Simulation summary

| compound | case | theory | remark | quadrupole coupling C_Q of ⁷¹Ga [MHz] |
|---|---|---|---|---|
| amorphous InGaZnO4 | Ga atom (bonded to 4 O; 3.66 Å from the defect) at an O vacancy holding one H (charge +1; as H on metal; the missing O was bonded to 1 In and 3 Zn; nearest metals Zn at 1.8 Å, Zn at 2.0 Å, In at 2.2 Å, Zn at 2.6 Å and Ga at 3.3 Å) | LAK on r²SCAN geometries | such values missed their lab check; a learned potential made the glass | 11.1 |